Within HSE06 on r2SCAN geometries, a Ga atom (with a share of the trapped electrons; neighbours O at 1.93, 1.98, 2.03 and 2.31 Å; nearest metal In at 2.86 Å; 1.43 Å from the defect) at an O vacancy (charge 0; the missing O was bonded to 1 In and 2 Ga; nearest metals Ga at 1.4 Å, In at 1.7 Å, Ga at 2.6 Å, Ga at 3.5 Å and Ga at 3.5 Å) in amorphous In-Ga mixed oxide with a molar In-to-Ga ratio of 1:5 (remark: such values missed their lab check; a learned potential made the glass; includes a lasting rearrangement of the glass) is found to have a quadrupole coupling C_Q of ⁷¹Ga of -24.4 MHz and a field-gradient asymmetry η of 0.47.
A Ga atom (bonded to 6 O; 2.85 Å from the defect) at interstitial H (charge -1; as a hydroxyl; nearest metals Ga at 2.4 Å, Ga at 2.5 Å, Ga at 2.8 Å, Ga at 3.0 Å and Ga at 3.2 Å) in amorphous Ga-Zn mixed oxide with a molar Ga-to-Zn ratio of 5:1 was studied in DFT (r2SCAN) (remark: such values missed their lab check; a learned potential made the glass; metals trap two of the electrons; includes a lasting rearrangement of the glass), where its quadrupole coupling C_Q of ⁷¹Ga equals -14.0 MHz and its field-gradient asymmetry η equals 0.41.